According to r2SCAN, the (101̄0) face of SnHgSr (P6₃mc) (terminated by half a layer of Sr over HgSn) has an E_surf of 0.84 J/m².